Sn$_2$SrTe$_3$ in Pmc2$_1$, (110) face, 8.0 Å slab / GGA-PBEsol / γ$_{surf}$ 0.4 J m⁻²
YCu3Ga2 in P63/mmc, (10-10) surface, 3.5 Å film / HSE06 hybrid DFT (remark: doubtful: it includes the strain energy of another functional's geometry) / γ$_{surf}$ 1.3 J m⁻²